First-principles data

Q: What does PET-OMat-S (machine-learned potential) give for TaCu2 (Fmmm)?
A: The Hill shear modulus is 54.31 GPa, the Hill-averaged Young's modulus is 145.7 GPa, the maximum zone-centre phonon frequency ω_max of the modelled cell is 209.0 cm⁻¹, the Poisson's ratio (Voigt–Reuss–Hill average) is 0.341, the polycrystalline longitudinal elastic wave velocity v_l is 4.301 km/s and the transverse acoustic velocity v_T in polycrystalline form is 2.113 km/s.

Task: estimate the DFT-PBEsol result for Zn5S2Se2Te (I-4m2).
Answer: Hill shear modulus 29.34 GPa, Hill-averaged Young's modulus 76.72 GPa, C11 115.0 GPa, C12 32.06 GPa and C13 53.83 GPa

Q: What does MACE-MPA-0 (machine-learned potential) give for Al3NPAs (P3m1)?
A: The Hill shear modulus is 33.65 GPa, the Hill-averaged Young's modulus is 90.40 GPa, the C11 is 127.5 GPa, the C12 is 68.97 GPa, the C13 is 69.19 GPa and the C33 is 219.8 GPa.

Task: estimate the PET-OMAD-S (machine-learned potential) result for BeSnP2 (I-42d).
Answer: Hill shear modulus 44.09 GPa, Hill-averaged Young's modulus 110.8 GPa, C11 116.2 GPa, C12 56.24 GPa, C13 54.85 GPa and C33 119.2 GPa

Q: What does SevenNet-l3i5+D3(BJ) (machine-learned potential) give for LiAg3TiSe4 (P-43m)?
A: The Hill shear modulus is 7.91 GPa, the Hill-averaged Young's modulus is 21.94 GPa, the C11 is 46.67 GPa, the C12 is 24.81 GPa, the C44 is 6.36 GPa and the Poisson's ratio (Voigt–Reuss–Hill average) is 0.386.

Q: What does PET-MAD-S 1.6 (machine-learned potential) give for AgCuIn2Bi2 (F222)?
A: The Hill shear modulus is 8.29 GPa, the Hill-averaged Young's modulus is 23.76 GPa, the Poisson's ratio (Voigt–Reuss–Hill average) is 0.433, the polycrystalline longitudinal elastic wave velocity v_l is 2.706 km/s, the transverse acoustic velocity v_T in polycrystalline form is 0.929 km/s and the θ_D from the mean sound velocity is 109.7 K.

Task: estimate the DFT-PBEsol result for Ba4Cd2BiAs3 (Cm).
Answer: Hill shear modulus 20.66 GPa, Hill-averaged Young's modulus 52.36 GPa, maximum zone-centre phonon frequency ω_max of the modelled cell 162.4 cm⁻¹, mixing enthalpy with respect to Cmc21 Ba2CdBi2 and Cmc21 Ba2CdAs2 6.531 meV/atom, Poisson's ratio (Voigt–Reuss–Hill average) 0.267 and polycrystalline longitudinal elastic wave velocity v_l 3.277 km/s

Task: estimate the MACE-MPA-0 (machine-learned potential) result for Ni3In2Ag (P6/mmm).
Answer: Hill shear modulus 34.08 GPa, Hill-averaged Young's modulus 91.20 GPa, C11 135.6 GPa, C12 83.14 GPa, C13 55.97 GPa and C33 184.0 GPa

Task: estimate the PET-OMat-S (machine-learned potential) result for AgCuZnSiTe2Se2 (P1).
Answer: Hill shear modulus 19.84 GPa, Hill-averaged Young's modulus 52.41 GPa, maximum zone-centre phonon frequency ω_max of the modelled cell 346.8 cm⁻¹, mixing enthalpy with respect to I-4 AgCuZnSiSe4 and I-4 AgCuZnSiTe4 10.58 meV/atom, Poisson's ratio (Voigt–Reuss–Hill average) 0.321 and polycrystalline longitudinal elastic wave velocity v_l 3.732 km/s

Q: What does DFT-PBEsol give for BaBiSbO6 (P312)?
A: The Hill shear modulus is 35.24 GPa, the Hill-averaged Young's modulus is 92.69 GPa, the maximum zone-centre phonon frequency ω_max of the modelled cell is 621.7 cm⁻¹, the mixing enthalpy with respect to P-31m BaSb2O6 and P-31m BaBi2O6 is 3.066 meV/atom, the Poisson's ratio (Voigt–Reuss–Hill average) is 0.315 and the polycrystalline longitudinal elastic wave velocity v_l is 4.556 km/s.

Q: What does PET-OMat-S (machine-learned potential) give for Sn2Si3Ge3 (Cm)?
A: The Hill shear modulus is 39.05 GPa, the Hill-averaged Young's modulus is 95.77 GPa, the maximum zone-centre phonon frequency ω_max of the modelled cell is 443.6 cm⁻¹, the mixing enthalpy with respect to Cm SnSi3 and Cm SnGe3 is 2.156 meV/atom, the Poisson's ratio (Voigt–Reuss–Hill average) is 0.226 and the empirically estimated Vickers hardness is 5.896 GPa.

Task: estimate the DFT-PBEsol result for Na2AgTlBr5Cl (P1).
Answer: Hill shear modulus 6.65 GPa, Hill-averaged Young's modulus 18.41 GPa, maximum zone-centre phonon frequency ω_max of the modelled cell 178.9 cm⁻¹, mixing enthalpy with respect to R3 Na2AgTlCl6 and R3 Na2AgTlBr6 1.975 meV/atom, Poisson's ratio (Voigt–Reuss–Hill average) 0.384 and polycrystalline longitudinal elastic wave velocity v_l 2.750 km/s

Q: What does PET-OMAD-S (machine-learned potential) give for PtZn2Al (Pmmn)?
A: The Hill shear modulus is 47.02 GPa, the Hill-averaged Young's modulus is 126.1 GPa, the Poisson's ratio (Voigt–Reuss–Hill average) is 0.341, the polycrystalline longitudinal elastic wave velocity v_l is 4.324 km/s, the transverse acoustic velocity v_T in polycrystalline form is 2.127 km/s and the θ_D from the mean sound velocity is 294.4 K.

Task: estimate the Stillinger-Weber (force field) result for HgZn7S6Te2 (P3m1).
Answer: Hill shear modulus 34.67 GPa, Hill-averaged Young's modulus 93.36 GPa, C11 175.7 GPa, C12 90.40 GPa, C13 67.42 GPa and C33 129.3 GPa

Q: What does PET-OMAD-S (machine-learned potential) give for La2AuCuGe2 (P3m1)?
A: The Hill shear modulus is 36.56 GPa, the Hill-averaged Young's modulus is 95.44 GPa, the C11 is 154.9 GPa, the C12 is 67.38 GPa, the C13 is 60.99 GPa and the C33 is 85.26 GPa.

Q: What does PET-MAD-S 1.6+D3(BJ) (machine-learned potential) give for Au3TaSSe3 (R3m)?
A: The Hill shear modulus is 19.09 GPa, the Hill-averaged Young's modulus is 50.29 GPa, the C11 is 68.77 GPa, the C12 is 28.99 GPa, the C13 is 38.18 GPa and the C33 is 65.02 GPa.